First-principles data

When the etch step (*O)3Si(OH) + HCl(g) → (*O)3SiCl + H2O(g) (HCl replacing OH) on α-quartz SiO2(10-10) with 7.6 vicinal silanols per nm² (1.31 nm² cell) is calculated with r²SCAN+rVV10 (remark: charges from the smooth valence density), the q_Bader(reacting Si) at the TS is 3.16 e, the q_Bader(reacting O) at the TS is -1.36 e, the q_Bader(reacting Cl) at the TS is -0.74 e and the q_Bader(reacting H) at the TS is 0.66 e.